DFT results

Formula & System & Theory & Mean length of its Hf-O bonds to the surface before the kick [Å] & Mean length of its Hf-F bonds to the surface before the kick [Å] & Intragroup Hf-F bond length before the kick [Å] & net Bader charge on the group before the kick [e] & net Bader charge of the kicked hafnium atom prior to recoil [e] & pre-recoil average Bader net charge of the fluorine atoms bonded to it [e] \\
\hline
fluorinated monoclinic HfO2(001), with 7.6 bridging F per nm², then modified (O replaced by 2 F: 5.7 per nm²) & recoil ejection of HfF from the surface, kick along the outward normal to the group HfF as a whole, which has 2 Hf-O and 5 Hf-F bonds to the surface and whose Hf lies 1.61 Å below the highest atom, 1.06 nm² cell at 0 K & r²SCAN & 2.38 & 2.13 & 1.88 & 2.14 & 2.79 & -0.74 \\